Task: estimate the AM05 result for cubic strontium stannate (+3% biaxial strain parallel to (111)).
Answer: reciprocal of the direction-averaged inverse hole effective mass 1.114 m_0, E_strain 20.27 meV/atom and direction-averaged in-plane stress σip (positive for tension) 8.010 GPa

Task: estimate the AM05 result for tetragonal Y2ScAlN4 (No. 119).
Answer: reciprocal of the direction-averaged inverse hole effective mass 0.368 m_0 and median optical transition energy 4.184 eV

Task: estimate the AM05 result for rhombohedral Sr4N2FCl (No. 166).
Answer: reciprocal of the direction-averaged inverse hole effective mass 2.678 m_0

Q: What does r²SCAN+rVV10 give for monoclinic InAl3STe5 (No. 8)?
A: The reciprocal of the direction-averaged inverse hole effective mass is 0.497 m_0, the G_Hill is 14.82 GPa, the Hill Young's modulus EH is 36.71 GPa, the Poisson's ratio (Voigt–Reuss–Hill average) is 0.238 and the longitudinal wave velocity of the polycrystalline aggregate is 3.004 km s⁻¹.

Task: estimate the mTASK result for cotunnite HfO2 (Pnma) (+3% biaxial strain in the (001) plane, other dimensions held).
Answer: reciprocal of the direction-averaged inverse hole effective mass 0.958 m_0

Q: What does LDA give for trigonal Ga5Al3Te3Se5 (No. 156) (pressure: 2 GPa)?
A: The reciprocal of the direction-averaged inverse hole effective mass is 0.202 m_0.

Task: estimate the optB86b-vdW result for monoclinic Au4CoSn2S7 (No. 5) (remark: not the ground state; doubtful: the result may owe much to the strain of another method's geometry).
Answer: reciprocal of the direction-averaged inverse hole effective mass 4.600 m_0

Task: estimate the mTASK result for monoclinic Y2InAlN4 (No. 12).
Answer: reciprocal of the direction-averaged inverse hole effective mass 0.699 m_0

Task: estimate the r²SCAN+rVV10 result for trigonal HfSn2PtS8 (No. 156).
Answer: reciprocal of the direction-averaged inverse hole effective mass 2.095 m_0 and median optical transition energy 4.787 eV

Task: estimate the TPSS result for monoclinic Ag4SiGeS6 (No. 8) (pressure: 6 GPa).
Answer: reciprocal of the direction-averaged inverse hole effective mass 0.808 m_0

Task: estimate the r²SCAN+D3(BJ) result for trigonal InGa2Al3As6 (No. 156) (+1.6% axial strain in the [11-20] direction).
Answer: reciprocal of the direction-averaged inverse hole effective mass 0.261 m_0

Q: What does rev-vdW-DF2 give for tetragonal ordered PbS0.5Se0.5 (No. 99) (remark: doubtful: the gap is so narrow that the bands may be inverted)?
A: The reciprocal of the direction-averaged inverse hole effective mass is 0.137 m_0.

Task: estimate the r2SCAN result for rhombohedral hexalithium uranate (No. 166) (+1% biaxial strain parallel to (0001)) (remark: doubtful).
Answer: reciprocal of the direction-averaged inverse hole effective mass 2.523 m_0

Task: estimate the r2SCAN result for trigonal tin carbide (No. 156).
Answer: reciprocal of the direction-averaged inverse hole effective mass 0.232 m_0

Q: What does r²SCAN+rVV10 give for tetragonal Hf2Ni2AlAs (No. 122) (+2% axial strain in the [001] direction) (remark: doubtful)?
A: The reciprocal of the direction-averaged inverse hole effective mass is 0.648 m_0.

Task: estimate the r2SCAN result for orthorhombic zirconium germanate (No. 65).
Answer: reciprocal of the direction-averaged inverse hole effective mass 1.726 m_0

Q: What does rVV10 give for triclinic C16H12N8S2 (No. 2) (remark: doubtful)?
A: The reciprocal of the direction-averaged inverse hole effective mass is 3.088 m_0.

Q: What does r²SCAN+rVV10 give for rhombohedral CaIn2SnO6 (No. 148) (remark: doubtful)?
A: The reciprocal of the direction-averaged inverse hole effective mass is 1.779 m_0.

Task: estimate the rVV10 result for CTe2 (P42/mnm) (at 0.5 GPa) (remark: doubtful: it relaxed to a cell whose proportions differ from the given one's by over 8%).
Answer: reciprocal of the direction-averaged inverse hole effective mass 0.777 m_0

Q: What does LDA give for orthorhombic ordered Mg0.25Zn0.75O (No. 26)?
A: The reciprocal of the direction-averaged inverse hole effective mass is 0.756 m_0.

Task: estimate the r2SCAN result for tetragonal Cs2Ca2AsSb (No. 99) (lattice parameters set to Cs2Sr2AsSb values).
Answer: reciprocal of the direction-averaged inverse hole effective mass 2.329 m_0

Task: estimate the r²SCAN-L result for monoclinic BaBiTe2F (No. 12).
Answer: reciprocal of the direction-averaged inverse hole effective mass 1.337 m_0

Task: estimate the r²SCAN+D3(BJ)-ATM result for monoclinic C10Br8N2 (No. 14) (pressure: 1 GPa) (remark: doubtful).
Answer: reciprocal of the direction-averaged inverse hole effective mass 3.063 m_0

Q: What does TASK give for orthorhombic NaHCl2 (No. 58) (+1.5% axial strain in the [010] direction)?
A: The reciprocal of the direction-averaged inverse hole effective mass is 1.901 m_0.